Calculated properties

the surface reaction Ru(acac)2(CO)2* -> Ru(CH3C(O)CHC(CH2)O)(acac)(CO)2* + H* on the (0001) surface of Ru precovered with 3.8 NH per nm² (1.59 nm² cell, acac: acetylacetonate) was studied in harmonic transition-state theory on RPBE//rev-vdW-DF2 (remark: any barrier to entering the layer is left out; may be too fast, as any rise to the separated fragments isn't counted), where its common logarithm of the reaction probability per surface collision from the gas phase at 300 °C, layer blocking not included equals -19.2.

Within harmonic transition-state theory on optB88-vdW//rev-vdW-DF2, the reaction MoH2Cp2* → MoH2(cyclo[CCHCHCHCH])(Cp)* + H* on Mo(110) precovered with 6.8 O per nm² (periodic surface cell of 1.75 square nanometres) (remark: the same calculation in rev-vdW-DF2 missed its lab check on clean surfaces' barriers; may be too fast, as any rise to the separated fragments isn't counted) is found to have a common logarithm of the reaction probability per surface collision from the gas phase at 300 °C, layer blocking not included of 0.0.